1. YMg3Pd (space group P2_1/m, No. 11): r2SCAN reflectance (450 nm) 62 %, reflectance (550 nm) 67 %, reflectance (633 nm) 65 %, reflectance (650 nm) 65 %
2. Rb2LiCoO4 (space group Fddd): r2SCAN+U electron density of states mass 9.9 m_e, effective density of conduction states at 300 K 7.8e+20 per cm³, distance to the next conduction band of its spin 0.02 eV, hole mass 9.0 m_e, hole density of states mass 11 m_e, effective density of valence states at 300 K 9e+20 per cm³
3. lithium hexahydroxyplatinate (space group P-3, No. 147): r2SCAN+rVV10 mean Bader basin volume (Li) 3.0 Å³, mean Bader basin volume (Pt) 12.5 Å³, mean Bader basin volume (O) 13.3 Å³, mean Bader basin volume (H) 1.8 Å³
4. K3Al2H9 (space group P63/mmc): r2SCAN with spin–orbit coupling valence spin splitting 0.00 meV, valence spin splitting coefficient α 0.00 eV Å, conduction spin splitting 0.00 meV, conduction spin splitting coefficient α 0.00 eV Å
5. K2InSn2Cl7 (space group Imm2): r2SCAN+rVV10 field gradient Vzz (K) 1.59 ×10²¹ V/m², field gradient's asymmetry (K) 0.46, quadrupole coupling size (K) 2.33 MHz, highest NQR line (K) 1.20 MHz, field gradient Vzz (In) -1.14 ×10²¹ V/m², field gradient's asymmetry (In) 0.64
6. LaMgPt (space group P-62m, No. 189): r2SCAN permittivity at 633 nm (ε1) -7.8, permittivity at 633 nm (ε2) 17
7. CsAg2F7 (space group C2/c): r2SCAN with spin–orbit coupling valence spin splitting 0.00 meV, valence spin splitting coefficient α 0.00 eV Å, conduction spin splitting 0.00 meV, conduction spin splitting coefficient α 0.00 eV Å
8. RbLaCdO3 (space group P2_1/m, No. 11): r2SCAN electron mass (at 25° from [101]) 0.54 m_e, electron mass (along b) 0.71 m_e, electron mass (at 6° from [10−1]) 0.72 m_e
9. Ba4Pd2Pt (space group I-42d, No. 122): r2SCAN interband ε2 (3 eV) 10, interband ε2 (5 eV) 3.9
10. Cs4NiP2S8 (space group P-1, No. 2): r2SCAN+rVV10 distance to the next valence band 0.00 eV
11. YNi3Co4O12 (space group Im-3): r2SCAN+U effective density of valence states at 300 K 4.7e+20 per cm³, distance to the next valence band of its spin 0.00 eV, distance to the valence top of the other spin 0.01 eV
12. Hf5Ga3B (space group P6_3/mcm, No. 193): r2SCAN states at Fermi level with spin-orbit coupling 0.53 per eV per atom
13. Ca8IrIn2 (space group C2/m, No. 12): r2SCAN mean Bader basin volume (Ca) 18.3 Å³, mean Bader basin volume (Ir) 63.5 Å³, mean Bader basin volume (In) 65.9 Å³
14. C10H12BrNO2 (space group P2_1, No. 4): r2SCAN+rVV10 quadrupole coupling size (Br) 555 MHz, highest NQR line (Br) 278 MHz
15. C11H11IN4O (space group P-1, No. 2): r2SCAN+rVV10 field gradient Vzz (O) -14.6 ×10²¹ V/m², field gradient's asymmetry (O) 0.27, quadrupole coupling size (O) 9.04 MHz, highest NQR line (O) 2.67 MHz, field gradient Vzz (I) -4.12 ×10²¹ V/m², field gradient's asymmetry (I) 0.24
16. KSrInBr6 (space group P-31c, No. 163): r2SCAN+rVV10 energy above hull 39 meV/atom, cohesive energy 3.27 eV/atom, density 3.73 g/cm³
17. Sr2Bi4Ti5O18 (space group P1): r2SCAN shifted to the HSE06 gap with spin–orbit coupling refractive index at 589 nm (at 25° from c) 2.36, refractive index at 589 nm (at 15° from b) 2.38, refractive index at 589 nm (at 13° from a) 2.43
18. Ca2Rh3PtSb4 (space group P-4m2, No. 115): r2SCAN reflectance (450 nm) 34 %, reflectance (550 nm) 45 %, reflectance (633 nm) 50 %, reflectance (650 nm) 53 %
19. Co3Cr(PO4)4 (space group Pm, No. 6): HSE06 sizes of the largest moments within atomic spheres (Co) 3.07 μB, sizes of the largest moments within atomic spheres (Cr) 2.41 μB, sizes of the largest moments within atomic spheres (O) 0.15 μB
20. HfRh7As2 (space group I4/mmm, No. 139): r2SCAN resistivity times mean free path along worst axis 27.0 ×10⁻¹⁶ Ω m²
21. LaRuIn5 (space group P4/mmm): r2SCAN electrons per atom (filled shells, In 5s) 1.1, band centre from the Fermi level (filled shells, In 5s) -5.45 eV, electrons per atom (filled shells, In 5p) 1.8, band centre from the Fermi level (filled shells, In 5p) -2.80 eV
22. Ba2NiPaO6 (space group Fm-3m, No. 225): r2SCAN+U magnetisation 0.080 T, spin polarisation at Fermi level 100 %
23. V2Cl3F (space group C2/m, No. 12): r2SCAN+U+rVV10 mean Bader charge (V) 1.48 e, mean Bader charge (Cl) -0.72 e, mean Bader charge (F) -0.81 e
24. ordered Ba0.5Sr0.5 (space group P-6m2, No. 187): r2SCAN magnetic moment 0.03 μB per atom
25. CrReO4 (space group C2/m, No. 12): r2SCAN+U permittivity at 633 nm (ε1) 9.1, permittivity at 633 nm (ε2) 7.9
26. Sc5Ga5Al2 (space group C2/m): r2SCAN (remark: metallic, and in good metals electrons carry most of the heat) bulk over shear modulus 1.53, longitudinal sound speed 5.78 km/s, transverse sound speed 3.42 km/s, mean sound speed 3.78 km/s, Debye temperature 425 K, minimum lattice thermal conductivity 1.0 W/(m K)
27. Ca2CuZn6 (space group P-3m1, No. 164): r2SCAN states at the Fermi level 0.46 per eV per atom
28. BiThTe (space group P4/nmm, No. 129): HSE06 calculated band gap 0.00 eV
29. LiThAsO (space group P4/nmm, No. 129): HSE06 calculated least direct gap 1.18 eV, calculated band gap with spin-orbit coupling 0.93 eV, calculated least direct gap with spin-orbit coupling 0.99 eV
30. Au2Al (space group Pnma, No. 62): r2SCAN interband ε2 (0.5 eV) 55, interband ε2 (0.75 eV) 50, interband ε2 (1 eV) 44, interband ε2 (1.25 eV) 43, interband ε2 (1.5 eV) 39, interband ε2 (2 eV) 25
31. LaZnTl (space group P6_3/mmc, No. 194): r2SCAN width of hyperbolic range 0.00 eV, mean interband ε2 from 800 to 2500 nm 37
32. Cu2MnAl Heusler alloy (space group Fm-3m): r2SCAN interband ε2 (3 eV) 9.9, interband ε2 (5 eV) 9.3